tantalum nitride in P-6m2, F trapped at a vacancy of N
functional: PBEsol on rescaled r2SCAN geometries
remark: not checked against measurements
base-10 logarithm of the number of vacancies per host atom needed to bind half of the fluorine atoms at 100 °C: -46.0
base-10 logarithm of the number of vacancies per host atom needed to bind half of the fluorine atoms at 400 °C: -25.9
base-10 logarithm of the number of vacancies per host atom needed to bind half of the fluorine atoms at 800 °C: -16.7

tetragonal (P42/nmc) ZrO2:Bi with Bi at a cation-site fraction of 6.25% and compensating V_O at an O-site fraction of 1.56%, stress-free, one quasi-random Zr30Bi2O63 cell
functional: r2SCAN
remark: the same calculation in r2SCAN+rVV10 missed its lab check; the tetragonal cell is distorted, and is tetragonal only on average
⟨ε^S⟩, static relative permittivity: 42.7
ε_min^S (static, smallest principal value): 21.4
middle principal static relative permittivity at fixed strain: 51.1
largest eigenvalue of the static dielectric tensor at fixed strain: 55.7

wurtzite AlN in P63mc, interstitial O, charge +1, 1 unpaired electron
functional: r2SCAN
d(O–N) to the closest N atom: 1.38 Å
bond-stretching force constant k between O and its nearest N neighbor: 30.7 eV/Å²
d(O–Al) to the closest Al atom: 1.83 Å
bond-stretching force constant k between O and its nearest Al neighbor: 9.2 eV/Å²
d(O–Al) for the 2nd closest Al atom: 1.83 Å
k_stretch(O–Al) for the 2nd closest Al atom to O: 8.4 eV/Å²

the gas-phase dissociation Ir(Me-amd)(C2H4)2 → Ir(C2H4)2 + Me-amd, Me-amd: N,N'-dimethylacetamidinato
functional: PBE0-D3(BJ)//ωB97X-D3(BJ)
remark: not checked against measurements
bond dissociation energy (BDE) at 0 K: 3.43 eV

dimolybdenum nitride in I41/amd, Si diffusion via vacancies, on Mo's site, paired with a vacancy of Mo
functional: optB86b-vdW on r2SCAN geometries
remark: not checked against measurements; the host's order may not be its lowest; the perfect host can distort, which makes this less sure; may not be converged with the cell's size
vacancy–solute binding energy, positive for attraction: 0.06 eV

CH3CH2CH3 adsorbed on C54-TiSi2(111) with Si termination
functional: rev-vdW-DF2
adsorbate C–C bond length: 1.53 Å

defect of charge +2 consisting of holes self-trapped as a peroxide in an amorphous oxide of indium, gallium and zinc in the atomic ratio 3:1:1, on atoms within a few Å of an O site at the top of the valence band, originally bonded to Ga at 1.83 Å, Zn at 2.03 Å, In at 2.10 Å
functional: r2SCAN
remark: a learned potential made the glass; not checked against measurements, and a related check on crystals missed; one site in one model; the holes would rather be in the valence band
(2+/0) charge transition level below the CBM: 1.34 eV
(2+/0) charge transition level above the VBM: -0.15 eV

2H-tungsten diselenide, Ir_W center, with the pure elements as reservoirs
functional: HSE06
remark: a hybrid suits this metal reservoir poorly; not checked against measurements
ΔHf (EF = E_VBM + Eg/2): 3.11 eV
most stable charge state with the Fermi level at midgap: 0.00 e
E_f(q = +1, EF = E_VBM): 2.48 eV
E_f(q = 0, EF = E_VBM): 3.11 eV
E_f(q = -1, EF = E_VBM): 4.02 eV

an extra Al atom in borophosphosilicate glass with three B and two P to 14 Si, charge +1, mean over cells' lowest sites
functional: r2SCAN
remark: this method missed its lab check; the glass is a bond-switching model
nearest-neighbour distance from Al: 1.70 Å

glassy InGaZnO4, O atom (bonded to 1 In, 1 Ga and 1 Zn at 1.84 to 2.08 Å), defect-free, quenched sample 8
functional: r2SCAN with semicore states
remark: such values missed their lab check; a learned potential made the glass
nuclear quadrupole coupling constant C_Q of ¹⁷O: 5.36 MHz

zinc-blende indium arsenide in F-43m, Hf_In center
functional: r2SCAN+rVV10
net atomic charge of Hf from Bader analysis, defect charge state +1: 1.84 e

the gas-phase dissociative electron attachment e⁻ + InMe(PH3) → In(PH3)⁻ + CH3
functional: r2SCAN-D4//ωB97X-D3(BJ)
remark: not checked against measurements
thermochemical threshold at 0 K: 1.48 eV